crystal	space group	system	method	remark	result
AlRh	Pm-3m	He interstitial (He_i), in equilibrium with helium at 1 bar, assuming no compound precipitates	RPBE on rescaled r2SCAN geometries	not checked against measurements	log10 of the helium solubility (atoms per host atom) at 100 °C -79.4; log10 of the helium solubility (atoms per host atom) at 400 °C -46.4; log10 of the helium solubility (atoms per host atom) at 800 °C -31.1
hydroxyl-covered monoclinic HfO2(-111) with OH densities of 2.3 nm⁻² (terminal) and 2.3 nm⁻² (bridging)	-	C atom (in C7H12NOZr; bonded to H, 2 C and Zr; one of 5 alike) of the adsorbed product of the step O-Zr(C5H5)(NMe2)2* + H2O → O-Zr(C5H5)(NMe2)(OH)* + HNMe2 (earlier: ZrCp(NMe2)3 binds at O-H and loses NMe2 as HNMe2), adsorbed at a surface density of 0.76 × 10¹⁴ per cm²	HSE06 ΔSCF on r2SCAN+rVV10 geometries	not checked against measurements; the product may have lower forms	C 1s core-level shift (CLS) vs. C bonded to H, 2 C and Zr in gas-phase ZrCp(NMe2)3 0.06 eV
non-crystalline In–Ga–Zn oxide with [In]:[Ga]:[Zn] = 1:3:6	-	O atom (of a hydroxyl; neighbours Zn at 2.02 Å (which has 4 O), Zn at 2.08 Å (4 O), In at 2.46 Å (5 O); H at 0.989 Å; 0.99 Å from the defect) at interstitial H (charge +1; as a hydroxyl; nearest metals Zn at 2.2 Å, Zn at 2.4 Å, Ga at 2.4 Å, In at 2.7 Å and Zn at 2.8 Å)	LAK on r2SCAN geometries	such values missed their lab check; a learned potential made the glass	oxygen-17 quadrupolar coupling C_Q -4.19 MHz; EFG tensor asymmetry 0.53
anatase TiO2 (I41/amd) with Hf on 3.12% of the Ti sites (9.1×10²⁰ cm⁻³)	-	periodic array of neutral dopants, at the undoped r2SCAN lattice, no spin-orbit coupling	TASK on r2SCAN geometries	not checked against measurements	electron–dopant coupling strength (RMS matrix element × cell volume, Δk = 0.66 Å⁻¹, 0.12 eV from the CB edge) 40 eV Å³
amorphous In-Zn mixed oxide with a molar In-to-Zn ratio of 2:1	-	O atom (bonded to 3 In at 2.08 to 2.13 Å), quenched sample no. 8, free of defects	r²SCAN	such values missed their lab check; a learned potential made the glass	oxygen-17 quadrupolar coupling C_Q 3.49 MHz; EFG tensor asymmetry 0.55
single-layer GaSe covered by an antiparallel MgBr2 monolayer in the AbbA BaC arrangement	-	stacking sequence read from the bottom up, capital letters denote anions, lattice-matched by strain	optB86b-vdW	not checked against measurements	dipole potential step (upper vacuum relative to lower vacuum) 105.1 mV; interlayer shear phonon frequency with the layers treated as rigid 13.1 1/cm; rigid-layer breathing mode frequency 28.2 1/cm
bond scission of adsorbed CHCHCCHCCH that gives CHCCHCCHC* and H* on rhodium (100)	-	-	r2SCAN+rVV10//rev-vdW-DF2	not checked against measurements	reaction energy relative to isolated adsorbed species, without coadsorbate interactions -0.04 eV
Si52N56H16 supercell representing Si-rich amorphous SiN:H with 13 at% H	-	reaction Si-H + NH3 → Si-NH2 + H2 of one molecule with one Si-H bond, at one 1.49 Å bond picked for a low product, with the attacked Si bonded to 1 H, 2 N and 1 Si, and the leaving H to 1 Si	transition-state theory on r2SCAN+rVV10	not checked against measurements; the glass is a bond-switching model; may be several orders of magnitude too high; no tunnelling or back reaction	log10(k/s⁻¹) at 25 °C, with the molecule already next to the bond -6.2; base-10 logarithm of the per-bond reaction rate in s⁻¹ under equilibrium with the gas phase (p = 1 bar, T = 25 °C) -6.7
bcc-Mo Σ11[1-10](113) STGB with Mg impurities	-	substituted for Mo, areal solute concentration 1.01 atoms/nm²	PBEsol + Landauer transport	the same calculation in r2SCAN missed its lab check on pure metals' clean boundaries; may not be converged; the boundary changed form in its last relaxation	added area-specific resistance vs. the undoped boundary 0.032 fΩ m²; area-normalized resistance 0.848 fΩ m²; average probability of electron reflection 51.7 %; ballistic Landauer conductance per unit area 0.6090 ×10¹⁵ S/m²
amorphous CaMgSi2O6	-	one N2 molecule, at one cell's bottleneck, in a ring of 2 Mg, 4 Si and 6 O atoms, centred 1.74 Å from the nearest atom of the undisturbed glass, closest contact N to Mg 2.38 Å	r2SCAN on r2SCAN+rVV10 geometries	not checked against measurements; a learned potential made the glass; bonds of the glass change	activation energy for permeation, from the gas phase to the top of the easiest path through the glass 2.22 eV; Ea for diffusion (highest transition state on the easiest route through the glass vs. the most stable site) 1.78 eV
HfS2:As (space group P-3m1) with As substituting 2.08% of S, [As_S] = 6.2×10²⁰ cm⁻³	-	ordered uncharged dopants in a bulk layered crystal, r2SCAN+rVV10-optimized lattice of the undoped material, spin-orbit effects ignored	HSE06 on r2SCAN+rVV10 geometries	not checked against measurements; the valence band edge is ill-defined	calculated mean energy of the lowest minority-spin As p level in the gap (above the valence band edge) 0.040 eV; calculated bottom of the lowest minority-spin As p level in the gap (above the valence band edge) 0.02 eV; calculated top of the lowest minority-spin As p level in the gap (above the valence band edge) 0.050 eV; filling of the lowest minority-spin As p level in the gap 100 %; share on As of the lowest minority-spin As p level in the gap 28 %
amorphous Ga-Zn oxide (Ga:Zn = 1:5)	-	O atom (bonded to 2 Ga and 1 Zn; 3.98 Å from the defect) at interstitial H (charge -1; as H on metal; nearest metals Zn at 1.7 Å, Zn at 1.8 Å, Zn at 2.9 Å, Zn at 3.0 Å and Ga at 3.1 Å)	r²SCAN	such values missed their lab check; a learned potential made the glass; usually not the lowest form at this charge	oxygen-17 quadrupolar coupling C_Q 5.08 MHz; EFG tensor asymmetry 0.62
amorphous MgSiO3	-	reaction Si-O + HBr → Si-Br + H-O of one molecule with one Si-O bond, at one 1.61 Å bond picked as typical, with the attacked Si bonded to 4 O, and the leaving O to 1 Si and 2 Mg at angles of 112° and 125° to the bond, before the molecule comes	r2SCAN+rVV10	a learned potential made the glass	attacked-Si Bader charge 3.22 e; Bader charge of the leaving oxygen -1.63 e
GaN:Zn,Ti (16.7 and 16.7 cat%, respectively), layered hexagonal structure with the layers fixed flat	-	epitaxially strained to the (0001) plane of the wurtzite phase at 0% biaxial strain, single Ga32Zn8Ti8N48 SQS	r2SCAN+rVV10	-	cell volume per cation 21.90 Å^3; c/a ratio 1.530; in-plane film stress, averaged over the two in-plane directions (tensile > 0) -19.3 GPa
2H-AlN	-	Al on the N site (Al_N), net magnetization 1 μB (q = -1), 0 μB (q = -2)	HSE06	such energies were too low in their lab check	classical (Franck-Condon) emission energy for radiative electron capture at charge -1 0.27 eV; E_opt (vertical), electron photoionization to the conduction band from charge -2 1.59 eV; vertical emission energy for radiative capture of a hole by the defect in charge state -2 4.00 eV; vertical optical ionization energy, hole to the valence band, initial charge state -1 5.32 eV
wurtzite OZn	-	substitutional As on the O site (As_O), net magnetization 0 μB (q = +3), 1 μB (q = +2)	DD-r2SCAN	it has rearranged away from the named sites; the same atoms are lower as another defect; one charge is never the lowest (negative U)	mass-weighted displacement ΔQ between charge states +3 and +2 13.61 amu^½ Å; maximum displacement of any atom between the q = +3 and q = +2 geometries 1.01 Å
low quartz (O2Si)	-	F–S defect pair (F_i–S_O), lowest formation energy configuration for each q	HSE06	the supercell may bias an open shell's anisotropy; not checked against measurements	thermodynamic transition level ε(0/-1) relative to the valence band maximum at a hydrostatic volumetric strain of -1.5% 3.706 eV; thermodynamic transition level ε(0/-1) relative to the valence band maximum at a hydrostatic volumetric strain of +1.5% 3.692 eV; CTL (0/-1) referenced to the valence band edge, -2% in-plane biaxial strain on (001) 3.678 eV; defect level E(0/-1) − Ev in the most stable orientation, uniaxially stressed along [100] to -1% strain 3.703 eV; defect level E(0/-1) − Ev in the most stable orientation, uniaxially stressed along [100] to +1% strain 3.685 eV
reaction 7 AlH3(N(CH3)3)(g) + 3 [CuCl]3(g) → Cu9Al4(s) + 3 AlCl3(g) + 7 N(CH3)3(g) + 21/2 H2(g)	-	-	r2SCAN+rVV10//rev-vdW-DF2	this method missed its lab check, putting depositions too far uphill	E_elec(products) − E_elec(reactants) -15.20 eV; ΔrG at 200 °C, pi = 1 bar for every gas -21.14 eV; ΔrG at 300 °C, pi = 1 bar for every gas -22.29 eV; ΔrG at 400 °C, pi = 1 bar for every gas -23.46 eV
amorphous In-Ga-Zn oxide (In:Ga:Zn = 2:1:2)	-	O atom (bonded to 3 In and 1 Ga; 3.10 Å from the defect) at an O vacancy holding one H (charge +1; as H on metal; the missing O was bonded to 2 In and 1 Ga; nearest metals In at 2.0 Å, Ga at 2.0 Å, In at 2.1 Å, Ga at 3.2 Å and Zn at 3.6 Å)	HSE06 on r2SCAN geometries	such values missed their lab check; a learned potential made the glass; includes a lasting rearrangement of the glass	oxygen-17 quadrupolar coupling C_Q 2.95 MHz
rocksalt MgO	-	H–Sc defect pair (H_i–Sc_Mg), lowest formation energy configuration for each q	DD-r2SCAN	the pair may not be bound; not checked against measurements	relaxation volume at charge +2, Fermi level at the top of the valence band 10.8 Å^3; V_rel (q = +2, EF = CBM) 31.5 Å^3; sensitivity of the defect formation energy to biaxial tensile strain in the (001) plane, charge state +2, electron chemical potential at the VBM -170 meV/%; rate of change of the formation energy with uniaxial-stress tensile strain along [110], q = +2, Fermi energy at the valence band edge, lowest value over orientations -99 meV/%; strain coefficient of the formation energy (tension positive) for uniaxial loading along [110] with free lateral relaxation, most positive over orientations, charge +2, Fermi level at EV -60 meV/%
gaseous RhCl(PF3)2	-	name: chlorobis(trifluorophosphine)rhodium	G0W0@ωB97X-D3(BJ)//ωB97X-D3(BJ)	not checked against measurements	binding energy of occupied level 13 counted down from the HOMO, degenerate levels counted once 18.1 eV; binding energy of occupied level 14 counted down from the HOMO, degenerate levels counted once 19.2 eV; binding energy of occupied level 15 counted down from the HOMO, degenerate levels counted once 19.7 eV; binding energy of occupied level 16 counted down from the HOMO, degenerate levels counted once 20.2 eV; binding energy of occupied level 17 counted down from the HOMO, degenerate levels counted once 23.3 eV; binding energy of occupied level 18 counted down from the HOMO, degenerate levels counted once 23.7 eV
adsorbed Cu monomer on Au(111) stretched biaxially by 3%	-	-	transition-state theory on PBEsol with r2SCAN+rVV10's prefactor	not checked against measurements; only a scale, as the barrier is under 3 kT	per-path rate constant for hopping in the lowest-barrier direction at 250 °C 2.1e+11 s⁻¹; per-path rate constant for hopping in the lowest-barrier direction at 400 °C 3.7e+11 s⁻¹
vacancy-compensated Lu-doped Pca2₁ HfO2, Lu on 6.25% of cation sites and vacancies on 1.56% of O sites	-	(001) thin film under -2% biaxial strain, one quasirandom Hf30Lu2O63 supercell	LDA	not checked against measurements	⟨ε^S⟩, static relative permittivity 19.8; static dielectric constant normal to the film at fixed strain 20.9; mean high-frequency relative permittivity 5.11; static k value along the long a-axis at fixed strain 17.5; ε22^S (static) 20.9; static dielectric constant along the polar c axis at fixed strain 20.9
bare non-crystalline Al2O3	-	surface Al atom (bonded to 5 O; 2.4 Å below the adsorbate-free surface's top heavy atom) beside intact adsorbed acetic acid, adsorbed at a surface density of 0.90 × 10¹⁴ per cm²	r2SCAN on r2SCAN+rVV10 geometries	one small patch, and a learned potential made the glass; at best metastable, as a reacted form is lower	net Bader charge of the aluminum atom in the ground state 2.51 e; Bader charge of Al with the core hole (hole charge included) 2.97 e
(111) surface of platinum with 25% of its fcc hollows occupied by oxygen in a 2×2 superstructure	-	Ru atom (in C5H5Ru; bonded to 5 C, and to O and 2 Pt of the surface) of the adsorbed product of the step RuCp2 → Ru(C5H5)* + C5H5*, adsorbed at a surface density of 0.94 × 10¹⁴ per cm²	RPBE ΔSCF on r2SCAN+rVV10 geometries	not checked against measurements; the program warned about the relaxation's electronic state; the product may have lower forms; less sure for a transition metal in a compound	core-level Ru 3d5/2 binding-energy shift (relative to Ru bonded to 10 C in gaseous RuCp2, after adding the adsorbate-free surface's work function) 0.10 eV
the gas-phase ligand exchange HfHCl3 + BH3 → HfH2Cl2 + BH2Cl	-	-	collision-limit rate theory on PBE0-D3(BJ)//ωB97X-D3(BJ)	not checked against measurements; no saddle was found, and the real rate may be far lower; the pair may be trapped as a complex	common logarithm of an upper bound on the second-order rate coefficient in cm³ molecule⁻¹ s⁻¹ at 100 °C in the infinite-pressure limit -23.7; common logarithm of an upper bound on the second-order rate coefficient in cm³ molecule⁻¹ s⁻¹ at 200 °C in the infinite-pressure limit -20.4; common logarithm of an upper bound on the second-order rate coefficient in cm³ molecule⁻¹ s⁻¹ at 300 °C in the infinite-pressure limit -18.2; common logarithm of an upper bound on the second-order rate coefficient in cm³ molecule⁻¹ s⁻¹ at 400 °C in the infinite-pressure limit -16.7
amorphous In-Ga oxide (In:Ga = 2:1)	-	O atom (of a hydroxyl; neighbours In at 2.12 Å (which has 6 O), In at 2.17 Å (6 O), In at 2.34 Å (6 O); H at 0.998 Å; 1.0 Å from the defect) at interstitial H (charge +1; as a hydroxyl; nearest metals In at 2.4 Å, In at 2.4 Å, In at 2.7 Å, Ga at 2.7 Å and Ga at 2.9 Å), 1 eV broadening, energy scale calibrated to ZnO's measured peak	r2SCAN with a full core hole	not checked against measurements; a learned potential made the glass	cross section at the 1st of 4 maxima in the O K-edge NEXAFS spectrum 0.76 Mb; O K-edge absorption cross section at the 2nd of 4 peaks 1.12 Mb; oxygen K-edge X-ray absorption cross section at peak 3 of 4 1.14 Mb; O K-edge XAS intensity at the top of peak 4 of 4 (as a cross section) 0.43 Mb
amorphous In-Ga-Zn oxide (In:Ga:Zn = 4:2:3)	-	O atom (bonded to 1 In and 2 Ga; 3.34 Å from the defect) at an O vacancy holding one H (charge -1; as H on metal; the missing O was bonded to 2 In and 2 Zn; nearest metals In at 1.7 Å, In at 2.1 Å, Zn at 2.3 Å, Zn at 2.3 Å and In at 3.2 Å)	HSE06 on r2SCAN geometries	such values missed their lab check; a learned potential made the glass; metals trap two of the electrons, and in HSE06 such forms are almost never as stable as charge +1	oxygen-17 quadrupolar coupling C_Q 5.16 MHz
Si(111) with one H bonded to every outermost Si atom	-	etch step (*Si)GeCl3 + Cl(g) → *Si• + GeCl4(g) (Cl• breaking the last Ge-Si back bond, from the Ge side), 1.15 nm² supercell	r2SCAN+rVV10	this method missed its lab check on barriers; semilocal DFT tends to lower or remove radicals' barriers	activation energy from the adsorbed state 0.22 eV
AsIn	F-43m	uniaxial tension along [100] superimposed on a constant hydrostatic pressure of 4 GPa, other stress components relaxed, stress and strain relative to the hydrostatic state	r²SCAN	-	separation of the indium–arsenic neighbours most extended by the load at 12.5% applied tensile strain 2.636 Å; separation of the indium–arsenic neighbours most extended by the load at 15% applied tensile strain 2.649 Å; separation of the indium–arsenic neighbours most extended by the load at 17.5% applied tensile strain 2.664 Å; separation of the indium–arsenic neighbours most extended by the load at 20% applied tensile strain 2.679 Å
zinc-blende InP	F-43m	O on P's site next to interstitial H, charge +1, spin 1/2, about C3v symmetry, nucleus: O with 1 H at 0.99 Å and 3 In at 2.39 to 2.41 Å, part of the defect, 0.99 Å from the atom with the most spin	PBEsol on HSE06 geometries	this charge is never the stable one	isotropic ¹⁷O HFCC -128 MHz; uniaxial hyperfine constant b of the oxygen-17 nucleus (A∥ = a + 2b) -7.17 MHz; CQ(¹⁷O) -3.70 MHz; local spin population from Voronoi analysis 0.058 electrons
CuAu-I ordered As2GaIn	-	vacancy–S defect pair (V_In–S_As), In and Ga in alternate (001) planes (the real alloy is mostly random), charge -2, Cs symmetry, local vibrational mode: the only one	RPBE at r2SCAN's lattice	may lie within the host's longitudinal optical band	vibrational wavenumber in the harmonic approximation using a cell with 64 sites and a single k point 280 1/cm